| Formula | Symmetry | Method | Result |
|---|---|---|---|
| Tl₂H₂I₃Br | Fmm2 | MS1 | formation energy -0.41 eV/atom |
| Cd₃Hg₃Se₂Te₃S | Cm | Stillinger-Weber (force field) | transverse speed of sound in a polycrystal 1.728 km/s; elastic Debye temperature 184.9 K |